First-principles data

According to HSE06 with spin-orbit coupling where it matters, over all directions, Cu2SiTe3 (space group #9) has a mean electron effective mass of 0.39 m_e. According to HSE06 with spin-orbit coupling where it matters, over all directions, In2TeS4 (space group #12) (carriers: both) has a mean electron effective mass of 0.25 m_e. According to HSE06 with spin-orbit coupling where it matters, over all directions, AgHg2GaSe4 (space group #8) has a mean electron effective mass of 0.11 m_e. According to HSE06 with spin-orbit coupling where it matters, SnN2 (space group #205) has a mean electron effective mass of 0.69 m_e. According to r2SCAN, without spin-orbit coupling, over all directions, AlN (space group #216) has a mean electron effective mass of 0.38 m_e. At the HSE06 with spin-orbit coupling where it matters, over all directions level, HgGa4Sb4Te (space group #160) shows a mean electron effective mass of 0.03 m_e. At the r2SCAN, without spin-orbit coupling, over all directions level, Bi4MgO9 (space group P2/c) shows a mean electron effective mass of 0.98 m_e. At the HSE06 with spin-orbit coupling where it matters, over all directions level, AgAlGeSe4 (space group I-4) (carriers: electrons) shows a mean electron effective mass of 0.47 m_e.